## GaN, (Mg_Ga + P_N) complex, charge 0, spin 1/2, about C3v symmetry, nucleus: Ga with 4 N at 1.94 to 1.95 Å, 4.6 Å from the atom with the most spin, mean of 6 alike
PBEsol on HSE06 geometries results
remark: the isotropic part lacks core polarization
⁶⁹Ga isotropic hyperfine coupling: -6.02 MHz
axial hyperfine coupling constant b of ⁶⁹Ga (with A∥ = a + 2b): 0.93 MHz

## beta-Ga2O3, (Ca_Ga + Li_i) complex, charge +1, spin 1/2, on the Ga site with 6 O at a mean 2.00 Å, about C1 symmetry, nucleus: Ga with 6 O at 1.94 to 2.07 Å, 4.39 Å from the atom with the most spin
HSE06 results
remark: the isotropic part lacks core polarization
⁶⁹Ga isotropic hyperfine coupling: -9.41 MHz
axial hyperfine coupling constant b of ⁶⁹Ga (with A∥ = a + 2b): 0.78 MHz